Calculated properties

According to r2SCAN, Ba2IrZnO6 in Fm-3m (-2% biaxial strain in the (001) plane) (remark: not the ground state) has a mean atomic volume of 13 A^3/atom.